r2SCAN gives LiGeO2F (space group Pm) a calculated least direct gap of 3.02 eV.

r2SCAN+U+rVV10 predicts that O5SiW (space group P4/n) has a density of 5.97 g/cm³ and an energy above competing phases of 15 meV/atom.

r2SCAN predicts that the (001) surface plane of BiCu2MoNi4 (space group I-4m2) (spin polarisation off) has a surface energy of 0.16 J/m².

RPBE predicts that the (011) surface plane of Ag3Au7K2 (space group Imm2) (remark: relaxed again to a volume 8% larger than its try's) has an adsorption energy of CO by RPBE of -0.36 eV.

r2SCAN predicts that Ag6IrLi2O12Ru3 (space group P312) has a largest atomic moment of 1.29 μB, a magnetisation of 0.28 T, a size of the spin polarisation at Fermi level of 100 % and a lead of parallel spins over the best other order of 7.3 meV per magnetic atom.

r2SCAN+rVV10 predicts that TiNb4Se10 (space group Pm) (remark: the magnetic order is undecided) has a net moment of 0.00 μB per atom.

r2SCAN predicts that CuMg4O5 (space group I4/mmm) has an energy of formation of -2.49 eV per atom.

r2SCAN+rVV10 gives NiAl2Te4 (space group R-3m) a lead of parallel spins over the best other order of -76 meV per magnetic atom.

r2SCAN+rVV10 gives CaPbS2 (space group Cmmm) a density of 5.24 g/cm³, an energy above competing phases of 23 meV/atom and a cohesive energy of 4.42 eV/atom.

r2SCAN gives the (103) surface of Cd2GeTe4 (space group I-4) a surface energy of 0.37 J/m².

r2SCAN predicts that C3NTi3W (space group Pm-3m) has an energy of formation of -1.02 eV per atom.

r2SCAN predicts that C4ReW3 (space group Fmm2) has a bulk modulus of 414 GPa.

r2SCAN gives the (11-20) surface plane of MoN7Ta6 (space group P31) a surface energy of 2.85 J/m².

r2SCAN gives O6ScTi8 (space group P2/m) a density of 4.72 g/cm³, an energy above competing phases of 47 meV/atom, a cohesive energy of 6.26 eV/atom and a states at Fermi level of 0.25 per eV per atom.

r2SCAN gives the (131) surface plane of HgLaPt4 (space group Cmmm) a work function of 4.37 eV.

r2SCAN gives Cl8GeH8S8Zn7 (space group P1) a shear modulus of 6 GPa and a Young's modulus of 15 GPa.

r2SCAN predicts that interstitial helium (He(i)) in C8Ga4Nb9 (space group R-3m) has a binding energy of one added He atom of -1.34 eV, a volume that one added He atom takes up of 2.4 Å³ and a change of the cell's net moment with one He atom added of 0.00 μB.

r2SCAN gives AsIrPd2Te2 (space group Pnma) a bulk modulus of 120 GPa.

r2SCAN gives a neutral nitrogen-site vacancy (V(N)) in CdHf2N2Sc (space group P63/mmc) a change of the net moment by a vacancy of 0.00 μB.

r2SCAN gives BaLaPt4 (space group F-43m) an energy of formation of -0.98 eV per atom.

r2SCAN gives Hf12TlPbGe4C6 (space group P-6) a density of 12.22 g/cm³, an energy above competing phases of 55 meV/atom, a cohesive energy of 6.76 eV/atom and a states at Fermi level of 0.29 per eV per atom.

r2SCAN+rVV10 gives the (001) surface plane of K2P2Ru4Si2Th (space group I4/mmm) a work function of 2.51 eV.

HSE06 predicts that KO12Pb4V3 (space group P-3) has a calculated band gap of 3.90 eV.

r2SCAN gives O7SnZr3 (space group Pmmn) an electronic permittivity by r2SCAN of 5.77.

PBEsol predicts that Ga2Hf6N5Y4 (space group C2/m) has an energy above competing phases of 30 meV/atom.

HSE06+D3 predicts that In2O40Sn19Sr19 (space group P1) has a calculated band gap of 1.34 eV.

r2SCAN+rVV10 gives AlO6ScY2 (space group Cmc21) an energy of formation of -3.75 eV per atom.

r2SCAN predicts that Hf5Nb13Sn8C12 (space group P2/m) (no spin) has a cohesive energy of 6.73 eV/atom and a states at Fermi level of 0.543 per eV per atom.

r2SCAN+U+rVV10 predicts that Co2O6Te (space group P-31m) has an energy of formation of -1.10 eV per atom.

HSE06+D3 predicts that Cd2S4Ti (space group I-42m) has a calculated least direct gap of 3.05 eV, a calculated band gap with spin-orbit coupling of 2.51 eV, a density of 3.92 g/cm³ and an energy above competing phases of 163 meV/atom.

r2SCAN predicts that CALYO (CaYAlO4) (space group Pnma) has an energy of formation of -3.53 eV per atom.

PBEsol predicts that BaLa4Al3Si7 (space group P-6m2) has an energy of formation of -0.62 eV per atom.